Simulation summary

At the evGW0@PBEsol level, CoAsO4 in C2/m shows a computed E_gap of 3.1 eV. According to HSE06 hybrid DFT, CaMgZnSi2 in I-4m2 has a computed E_gap of 0.0 eV. According to HSE06 hybrid DFT, NbPtAg3Pd in Pm (Amm2 order) has a computed E_gap of 0.0 eV. At the DFT-LDA level, BaMgIn3 in I-4m2 shows a computed E_gap of 0.0 eV. According to HSE06 hybrid DFT, Rb2NbBr2I4 in I4/mmm (remark: doubtful: a missing or small moment may come from starting with too little spin, or none) has a computed E_gap of 0.0 eV. At the HSE06 hybrid DFT level, MnPd2Al4 in R-3m (spins alternating (10-11) planes) shows a computed E_gap of 0.0 eV. At the AM05 level, FeIr2Ge in Fm-3m shows a computed E_gap of 0.0 eV. At the DFT-LDA level, B2 WMo (+1% biaxial strain in the (001) plane) shows a computed E_gap of 0.0 eV. At the HSE06 hybrid DFT level, Na2SrCdSb2 in P-4m2 shows a computed E_gap of 0.9 eV. At the SOGGA11 level, Sr2Fe3O5 in Cmmm (no spin) shows a computed E_gap of 0.0 eV. According to HSEsol+SOC, Pd6CuAuIn2 in P-1 (+1.6% biaxial strain in the (001) plane, other dimensions held) has a computed E_gap of 0.0 eV. According to DFT (PBEsol), AuInGeSe4 in I-4 (on the lattice of AgInGeSe4) has a computed E_gap of 0.4 eV.